Computed values

(010) TiMo surface (Cmmm, no. 65), 14.0 Å film by GGA-PBE -> surface energy 2.17 J/m2
In2ScGaO6 (R3, no. 146) by r²SCAN -> shear modulus (Hill average) 80.44 GPa, Young's modulus (Hill average) 211.1 GPa, highest zone-centre vibration of the computed cell 650.9 cm⁻¹, energy of mixing from InScO3 and InGaO3 in the R3c structure 4.220 meV/atom, Poisson's ratio (Hill average) 0.312, longitudinal speed of sound in a polycrystal 6.840 km/s
(10-10) wurtzite boron nitride surface, 6.6 Å film by GGA-PBEsol -> ionization energy 5.71 eV
HfTi2VO8 (Cmmm, no. 65), neutral Ti vacancy defect (Va_Ti), 24-atom cell by r²SCAN (remark: doubtful) -> spin polarisation near the Fermi level -30.58 %
ordered AlP0.5As0.5 (Cm, no. 8), Zn incorporated on the Al sublattice (ZnAl) (next to 1 As and 3 P), under -3.6% of biaxial strain in the (11-20) plane ({110} on the underlying cubic axes), 1 in 18 by GGA-PBEsol -> lattice constant a 6.581 Å, lattice constant b 4.053 Å, lattice constant c 6.583 Å, mean distance from the doped site to its 4 nearest neighbours 2.360 Å, change in volume per atom 0.124 %
Ta2VMoO6 (R3, no. 146) by vdW-DF -> largest spin moment on one atom 2.061 μB
CaCd2As2 (P-3m1, no. 164) by PBE+D3 -> calculated smallest direct gap 0.181 eV
Si6CGe5 (Cm), Ga substituting for Si (site 3 of 6), 1 in 18 by DFT-LDA -> density of states within about 0.4 eV of the Fermi level 0.116 states/eV per atom